DFT results

[PET-MAD-S 1.6 (machine-learned potential)] rock-salt TiN in Fm-3m, no. 225, (001) face, 6.3 Å film: surface energy = 1.33 J/m²
[revPBE] RhNiAl2 in P4/mmm, no. 123, (110) face, 4.2 Å film (remark: doubtful: it includes the strain energy of another functional's geometry): surface energy = 1.75 J/m²
[MACE-MPA-0+D3(BJ) (machine-learned potential)] In3Ga2P2As3 in R3m, no. 160, (11-20) face, 6.3 Å film: surface energy = 0.71 J/m²
[DFT-PBEsol] GaSbP6 in R3m, no. 160, (11-20) face, 14.5 Å film: calculated band gap = 0.00 eV
[DFT-PBEsol] InGaS3 in Cm, (010) surface, 5.7 Å film (remark: doubtful: it includes the strain energy of another functional's geometry): surface energy = 0.24 J/m²
[DFT-PBE] monoclinic Ga2O3, (100) face, 11.9 Å film: ionization potential = 6.99 eV
[PBE+D3(BJ)] SnSSe in C2/m, no. 12, atomically thin sheet, 1 layer: calculated smallest direct gap = 1.079 eV
[DFT-PBEsol] C14 ZrAl2 in P6_3/mmc, no. 194, neutral vacancy on the Al sublattice (site 1 of 2), 36-atom cell: density of states within about 0.4 eV of the Fermi level = 0.527 states/eV per atom
[DFT-PBEsol] La2Pt3AuSnSi3 in P1: density of states within about 0.4 eV of the Fermi level = 0.431 states/eV per atom, energy of mixing from La2Pt3AuSi4 and La2Pt3AuSn4 in the C2 structure = 30.91 meV/atom
[DFT-PBE] HfPtBi in I4mm, no. 107, (110) face, 4.8 Å film: surface energy = 0.97 J/m²
[DFT-PBEsol] CaMnFeAs2 in I-4m2, no. 119, (100) face, 5.7 Å film: density of states within about 0.2 eV of the Fermi level = 0.745 states/eV per atom, spin polarisation near the Fermi level = 6.24 %, largest spin moment on one atom = 2.867 μB
[DFT-PBE] Cu3NbSe3S in R3m, no. 160: mean electron effective mass = 1.14 electron masses